DFT results

compound; symmetry; system; experiment; theory; remark; result
defect chalcopyrite CdGa2Se4; -; -; -; GGA-PBE; -; directionally averaged hole effective mass (harmonic mean) 0.322 m₀
matlockite-type SrFBr; P4/nmm; -3% axial strain along [110] at fixed cross-section; -; r²SCAN; -; "strain energy 6.391 meV atom⁻¹; uniaxial stress (tension positive) -2.951 GPa"
GaBP2; R3m; -; -; PET-OMAD-S (machine-learned potential); -; lowest optical phonon frequency at Γ (imaginary shown as negative) 114.5 cm⁻¹
Pb3Ti2SnO9; P4mm; +2% (100) biaxial strain; -; GGA-PBE; -; calculated electronic band gap 1.52 eV
Hf5Al2C3; R-3m; +1% (0001) biaxial strain; -; PET-OMAD-S (machine-learned potential); -; volume 15.7 Å³ per atom
RbBiO2; R-3m; -; -; GGA-PBEsol; doubtful: it includes the strain energy of another functional's geometry; E_f -1.28 eV atom⁻¹
Zn2SeTe; P1; -; -; GGA-PBEsol; -; "volumetric mass density 5.583 g cm⁻³; average nearest-neighbour interatomic distance 2.494 Å"
Cu2NiO4; Imma; -0.5% (001) biaxial strain; -; PW91; -; "electronic density of states near the Fermi level (within about 0.4 eV) 0.695 states/eV per atom; strain energy 0.166 meV atom⁻¹; mean biaxial stress (tension positive) -0.709 GPa"
Fe4GeSi3; R3; +3% biaxial strain in the (0001) plane; -; GGA-PBE; -; "DOS at EF 0.842 states/eV per atom; spin polarisation of the electronic states near the Fermi level -69.29 %; maximum spin magnetic moment on a single atom 1.129 Bohr magnetons; strain energy 22.38 meV atom⁻¹; mean biaxial stress (tension positive) 10.08 GPa"
FePtNi2; P3m1; -; -; GGA-PBE; -; net magnetization 1.12 μ_B/atom
tetragonal GeS2; I-42d; -; GeS2 (amorphous): shear modulus = 8.9 GPa, Young's modulus = 20 GPa; vdW-DF-cx; -; "G_Hill 17.60 GPa; Young's modulus (Voigt–Reuss–Hill average) 43.02 GPa; C11 44.86 GPa; C12 2.77 GPa; C13 28.66 GPa"
W3Ge2Si4; Fmm2; uniaxial strain ∥ [010]: -1.2%; -; GGA-PBEsol; -; "longest W–neighbour distance in the first coordination sphere 2.713 Å; strain averaged over the two transverse directions 0.172 %"
BaSr2Ti3O9; P4/mmm; +1.6% (001) biaxial strain, out-of-plane dimension fixed; -; HSE03; -; calculated Eg^dir 3.108 eV
Mo2SSe2Te; P3m1; -; -; rSCAN; -; effective mass of electrons 0.57 m₀
Mn5FeSn2; Amm2; -; -; GGA-PBEsol; -; "electronic density of states near the Fermi level (within about 0.2 eV) 0.801 states/eV per atom; spin polarisation of the electronic states near the Fermi level 19.94 %; maximum spin magnetic moment on a single atom 1.614 Bohr magnetons"
Ti2CN; R-3m; +3% uniaxial strain along [1-100]; -; GGA-PBE; -; calculated electronic band gap 0.00 eV
Fe3Co2Ni; Cmmm; +1% (001) biaxial strain; -; GGA-PBE; -; "electronic density of states near the Fermi level (within about 0.2 eV) 1.056 states/eV per atom; spin polarisation of the electronic states near the Fermi level -72.79 %; maximum spin magnetic moment on a single atom 2.751 Bohr magnetons; strain energy 0.546 meV atom⁻¹; mean biaxial stress (tension positive) 0.394 GPa"
NaKNb2O6; R3; -; -; GGA-PBEsol; -; E_f -2.59 eV atom⁻¹
TiPbCSn; P3m1; at 4 GPa; -; GGA-PBEsol; doubtful; "spin polarisation of the electronic states near the Fermi level 2.82 %; maximum spin magnetic moment on a single atom 0.544 Bohr magnetons"
In2AlSb3; P3m1; -; -; GGA-PBEsol; -; volume 32.7 Å³ per atom
Mg2ScAsO2; I4/mmm; at 4 GPa; -; LAK; -; electronic density of states near the Fermi level (within about 0.2 eV) 0.014 states/eV per atom
1T-PtSe2; P-3m1; applied [1-100]–[0001] shear of +1.5%; PtSe2 (1T, P-3m1): band gap = 0.62 eV (film, bilayer, scanning tunneling spectroscopy); DFT-LDA; -; calculated electronic band gap 0.00 eV
Li2AgMnO3; P42/mnm; -; -; PBE+U; -; net magnetization 0.51 μ_B/atom
zinc-blende GaAs; F-43m; uniaxial strain ∥ [111]: +1%; -; GGA-PBEsol; -; "strain energy 0.824 meV atom⁻¹; uniaxial stress (tension positive) 1.280 GPa"